{"formula": "Y3Fe2Ru4", "sg": "P-1", "case": "neutral Fe vacancy, Fe-rich", "xc": "r2SCAN+rVV10", "E_form [eV]": 1.90}
{"formula": "ZnHgAsBr", "sg": "Pmma", "case": "neutral Br vacancy defect, Br-rich", "xc": "r²SCAN", "E_form [eV]": 2.95}
{"formula": "NiCs2As2", "sg": "Cmcm", "case": "neutral Ni vacancy defect, Ni-rich", "xc": "r²SCAN", "E_form [eV]": 0.84}
{"formula": "CuNbO3", "sg": "C2", "case": "neutral O vacancy, O-rich", "xc": "r²SCAN", "E_form [eV]": 4.64}
{"formula": "Bi5Ir2O12", "sg": "C2/m", "case": "neutral O vacancy, O-rich", "xc": "r²SCAN", "E_form [eV]": 1.47}
{"formula": "dehydroxylated pyrophyllite (Al2Si4O11)", "case": "neutral O vacancy defect, O-rich", "xc": "r2SCAN+rVV10", "E_form [eV]": 5.92}
{"formula": "Hf4ThN6", "sg": "Cmcm", "case": "neutral N vacancy defect, N-rich", "xc": "r²SCAN", "E_form [eV]": 3.54}
{"formula": "AgCu4Sc", "sg": "F-43m", "case": "neutral Cu vacancy defect, Cu-rich", "xc": "r²SCAN", "E_form [eV]": 1.12}
{"formula": "Ni5HfO10B2", "sg": "Pnma", "case": "neutral O vacancy defect, O-rich", "xc": "r2SCAN+U", "E_form [eV]": 5.41}
{"formula": "AgAuO2", "sg": "P21/c", "case": "neutral O vacancy, O-rich", "xc": "r²SCAN", "E_form [eV]": 1.73}
{"formula": "FeAl2O4 (iron aluminate)", "sg": "I41/amd", "case": "neutral Al vacancy defect, Al-rich", "xc": "r²SCAN", "E_form [eV]": 3.03}
{"formula": "MoTaN2", "sg": "Pmmn", "case": "neutral N vacancy defect, N-rich", "xc": "r²SCAN", "E_form [eV]": 0.00}
{"formula": "SrCu2O2", "sg": "I41/amd", "case": "neutral Sr vacancy, Sr-rich", "xc": "r²SCAN", "E_form [eV]": 5.50}
{"formula": "ordered Cu2Te2.5Se0.5", "sg": "Pmmn", "case": "neutral Cu vacancy defect, Cu-rich", "xc": "r²SCAN", "E_form [eV]": 0.52}
{"formula": "ordered Ba0.75Sr0.25Ag", "sg": "Pm", "case": "neutral Ba vacancy defect, Ba-rich", "xc": "r²SCAN", "E_form [eV]": 1.67}
{"formula": "CdHfO3", "sg": "Pnma", "case": "neutral O vacancy, O-rich", "xc": "r²SCAN", "E_form [eV]": 4.98}
{"formula": "Sc2Zr3N4", "sg": "C2/m", "case": "neutral N vacancy, N-rich", "xc": "r²SCAN", "E_form [eV]": 4.38}
{"formula": "Ca3SbBr3", "sg": "Pm-3m", "case": "neutral Br vacancy defect, Br-rich", "xc": "r2SCAN+rVV10", "E_form [eV]": 4.39}
{"formula": "AgHf2N", "sg": "P63/mmc", "case": "neutral N vacancy defect, N-rich", "xc": "r²SCAN", "E_form [eV]": 4.43}
{"formula": "NbHf4C5", "sg": "R-3m", "case": "neutral C vacancy defect, C-rich", "xc": "r²SCAN", "E_form [eV]": 0.72}
{"formula": "ScYSe3", "sg": "Cmcm", "case": "neutral Sc vacancy defect, Sc-rich", "xc": "r²SCAN", "E_form [eV]": 6.25}
{"formula": "TlGd2CuSe4", "sg": "Cmcm", "case": "neutral Se vacancy, Se-rich", "xc": "r2SCAN+rVV10", "E_form [eV]": 3.57}
{"formula": "Zn4Pt2Ca", "sg": "P42/mnm", "case": "neutral Zn vacancy defect, Zn-rich", "xc": "r²SCAN", "E_form [eV]": 1.37}
{"formula": "X2-scandium oxyorthosilicate", "sg": "C2/c", "case": "neutral Sc vacancy defect, Sc-rich", "xc": "r²SCAN", "E_form [eV]": 13.48}
{"formula": "Y3AgS", "sg": "Pnma", "case": "neutral Ag vacancy, Ag-rich", "xc": "r²SCAN", "E_form [eV]": 1.62}
{"formula": "K2Cu4S3", "sg": "C2/m", "case": "neutral Cu vacancy, Cu-rich", "xc": "r²SCAN", "E_form [eV]": -0.58}
{"formula": "Be2Rb2Si2O7", "sg": "Pnn2", "case": "neutral Be vacancy defect, Be-rich", "xc": "r²SCAN", "E_form [eV]": 9.23}
{"formula": "AlCdCuTe3", "sg": "I-42d", "case": "neutral Cd vacancy defect, Cd-rich", "xc": "r2SCAN+rVV10", "E_form [eV]": 1.73}
{"formula": "Sn2As2Te5", "sg": "P-3m1", "case": "neutral As vacancy defect, As-rich", "xc": "r2SCAN+rVV10", "E_form [eV]": -0.39}
{"formula": "Al6Ge5", "sg": "R-3c", "case": "neutral Al vacancy defect, Al-rich", "xc": "r2SCAN+rVV10", "E_form [eV]": 1.59}
{"formula": "InHg2AgS4", "sg": "I-42m", "case": "neutral Ag vacancy defect, Ag-rich", "xc": "r2SCAN+rVV10", "E_form [eV]": 0.98}
{"formula": "Hg2GeSe4", "sg": "I-4", "case": "neutral Se vacancy, Se-rich", "xc": "r2SCAN+rVV10", "E_form [eV]": 1.61}